First-principles data

BiPS (space group Pnma) by r2SCAN meta-GGA (remark: doubtful: it includes the strain energy of another functional's geometry) => ΔE_f -0.10 eV/atom
C8Hf3Ta3W2 (space group P2/m) by DFT (PBEsol) => ΔE_f -0.62 eV/atom
C4HfTa4 (space group I4/m) by PET-OMAD-S (machine-learned potential) => ΔE_f -0.75 eV/atom
Mo8NbW3 (space group Cmmm) by r2SCAN meta-GGA => ΔE_f -0.03 eV/atom
Pb2Sn2SeTe3 (space group R3m) by optB88-vdW (remark: doubtful: it includes the strain energy of another functional's geometry) => ΔE_f -0.41 eV/atom
Y2Rh4AlGe3 (space group P-4m2) by r2SCAN meta-GGA => ΔE_f -0.96 eV/atom
RuTi3 (space group P4/mmm) by r²SCAN-L (remark: doubtful: it includes the strain energy of another functional's geometry) => ΔE_f -0.36 eV/atom
Ca2GeS4 (space group Fddd) by AM05 (remark: doubtful: it includes the strain energy of another functional's geometry) => ΔE_f -1.31 eV/atom
AgSe3SrY (space group P2_1/m) by HSE06 hybrid DFT (remark: doubtful: it includes the strain energy of another functional's geometry) => ΔE_f -1.72 eV/atom
Co4MoRhRuTa (space group Amm2) by r2SCAN meta-GGA => ΔE_f -0.07 eV/atom
CaScMg4Cu4 (space group P-1) by HSE06 hybrid DFT => ΔE_f -0.06 eV/atom
TaW2 (space group P63/mmc) by DFT (PBEsol) => ΔE_f 0.10 eV/atom
Ag4Ba3In2 (space group C2/m) by TM (remark: doubtful: it includes the strain energy of another functional's geometry) => ΔE_f -0.21 eV/atom
Ga2PtZr2 (space group P4/mbm) by r2SCAN meta-GGA => ΔE_f -0.93 eV/atom
FLaPRh (space group P4/nmm) by r²SCAN+SOC (remark: doubtful: it includes the strain energy of another functional's geometry) => ΔE_f -2.36 eV/atom
BiLaO4 (space group C2/c) by DFT-LDA (remark: doubtful: it includes the strain energy of another functional's geometry) => ΔE_f -2.31 eV/atom
InO3Ta (space group C2/m) by DFT-LDA (remark: doubtful: it includes the strain energy of another functional's geometry) => ΔE_f -2.54 eV/atom
Pd2P (space group Cmc21) by AM05 (remark: doubtful: it includes the strain energy of another functional's geometry) => ΔE_f -0.49 eV/atom
S5Se3Ta4 (space group Cm) by SCAN+rVV10 => ΔE_f -1.03 eV/atom
Mo5TaTi2 (space group P4_2/mmc) by optB88-vdW (remark: doubtful: it includes the strain energy of another functional's geometry) => ΔE_f -0.13 eV/atom
GeSSe3Sn (space group P3m1) by rVV10 (remark: doubtful: it relaxed to a cell whose proportions differ from the given one's by over 8%) => ΔE_f -0.21 eV/atom
In2S3 (space group Imm2) by DFT (PBEsol) => ΔE_f -0.54 eV/atom [expt.: In2S3 (I41/amd): formation enthalpy = -0.737 eV/atom (298 K)]
Ga3RhY2 (space group P6_3/mmc) by r²SCAN+rVV10 => ΔE_f -0.83 eV/atom
CoFe10Pd (space group C2/m) by r²SCAN+rVV10 => ΔE_f -0.05 eV/atom